Simulation summary

CsRbAgSbI6 (P4mm, tetragonal); GGA-PBEsol; calculated band gap 0.0 eV
In4NSb3 (Amm2), Si substituting for Sb (site 2 of 2), 8.33% Si; DFT-LDA; density of states N(E) averaged over approximately EF ± 0.4 eV 0.334 states/eV per atom
ScAgGe (P31m), Ga substituting for Ge (next to 6 Ag and 3 Sc), 1 in 18; GGA-PBEsol; density of states N(E) averaged over approximately EF ± 0.4 eV 0.270 states/eV per atom
RuTe2 (Pa-3); GGA-PBEsol; calculated E_LUMO − E_HOMO 0.000 eV
Re2Al (I4/mmm, tetragonal), Mn_Re, 1 in 18; LAK (remark: doubtful: it includes the strain energy of another functional's geometry); energy of substitution 1.2 eV
MoSTe, sheet, under +1% of biaxial strain in its plane; HSE (remark: doubtful); valence band maximum below the vacuum level 4.8 eV
fcc Pd, (111) surface plane, 11.4 Å film; GGA-PBEsol (remark: doubtful: it includes the strain energy of another functional's geometry); E_surf 1.7 J/m^2; vs experiment: Pd (fcc, Fm-3m): mean surface energy = 2.1 J/m²
ordered Sn0.5Ge0.5Te (Cm, monoclinic), (010) surface plane, 6.4 Å film; r²SCAN; electron affinity 4.2 eV
LiF2H (R-3m), Na substituting for Li, 1 in 16; HSE06@PBE; calculated width of the largest electronic gap close to EF 10.12 eV; calculated E_LUMO − E_HOMO 10.12 eV
hcp Ni, (10-10) surface plane, 12.7 Å film; MEAM (force field); E_surf 1.7 J/m^2; vs experiment: Ni (Fm-3m): mean surface energy = 2.28 J/m² (crystal-vapor)
NiCuAl2 (Cm, monoclinic), Fe_Cu, 11.1% Fe; GGA-PBE; density of states N(E) averaged over approximately EF ± 0.4 eV 0.309 states/eV per atom; spin polarization ratio near the Fermi energy -6.50 %; total spin moment ms of the cell 0.827 μB; maximum spin magnetic moment on a single atom 0.891 μB
V3WC4 (Pm-3m), B substituting for C (next to 6 V), 12.5% B; GGA-PBEsol; unit-cell edge length a 4.204 Å; mean distance between the dopant and its 6 nearest neighbours 2.168 Å; relative change in mean atomic volume 0.982 %
ordered Sc0.75In0.25N (R-3m, rhombohedral), V_N[0] (next to 6 Sc), 32-atom cell, from the pure elements; GGA-PBE (remark: doubtful: it includes the strain energy of another functional's geometry); E_f 4.3 eV
TiSnS3Se (P3m1, trigonal), V_S[0] (site 1 of 3), 24-atom cell, from the pure elements; MACE-MPA-0+D3(BJ) (machine-learned potential); E_f 2.4 eV
Ti2SnN3Br (P4/mmm, tetragonal); GGA-PBE; density of states N(E) averaged over approximately EF ± 0.2 eV 0.455 states/eV per atom
tetragonal BaNi2As2 (I4/mmm, tetragonal), (100) surface plane, 8.2 Å film; GGA-PBEsol; work function Φ 3.7 eV
TiSn3S4Te4 (R3m, rhombohedral); DFT-LDA; cell volume per atom 27 A^3/atom
Zr6CN3 (R3), O substituting for N (site 3 of 3), 1 in 9; GGA-PBE; energy of substitution -2.0 eV
Bi2S3 (R-3m, rhombohedral), Sb_S (3-fold site), 4.76% Sb; DFT-LDA (remark: doubtful); total spin moment ms of the cell 0.304 μB; maximum spin magnetic moment on a single atom 0.071 μB
FeB-type TiSi, (010) surface plane, 5.4 Å film; GGA-PBEsol; density of states N(E) averaged over approximately EF ± 0.2 eV 0.611 states/eV per atom
Zr, (10-11) film, about 10 Å thick, with Hf for the outermost Zr; GGA-PBE; work function Φ 3.9 eV
GaAl5AsP5 (Pmm2), neutral P-on-Al antisite (next to 4 P), 24-atom cell; GGA-PBE; maximum spin magnetic moment on a single atom 0.011 μB
Fe3PtNi2 (C2/m), (100) surface, 15.3 Å film; MACE-MPA-0 (machine-learned potential); E_surf 2.3 J/m^2
InAlO3 (R3c, rhombohedral); MACE-MPA-0+D3(BJ) (machine-learned potential); cell volume per atom 10 A^3/atom